BaNbO<sub>6</sub>SrZr [R-3] was studied in r2SCAN, where its volume equals 15 Å³/atom. Within r2SCAN, Hf3GaC [Cmcm] is found to have a volume of 17 Å³/atom. IrLa<sub>2</sub>Te [R-3m] was studied in r²SCAN+rVV10, where its volume equals 30 Å³/atom. La4Si4O5N6 [P213] was studied in r2SCAN, where its volume equals 14 Å³/atom. Within r²SCAN+rVV10, Ir<sub>2</sub>PdRuTe<sub>8</sub> [P2<sub>1</sub>/m] is found to have a volume of 24 Å³/atom. Within r2SCAN, RuIrSn8 [C222] is found to have a volume of 23 Å³/atom. cobalt rhodite [Fd-3m] was studied in r²SCAN+U, where its volume equals 11 Å³/atom. Within r2SCAN, Hf<sub>4</sub>In<sub>2</sub>N<sub>3</sub> [P-3m1] is found to have a volume of 15 Å³/atom.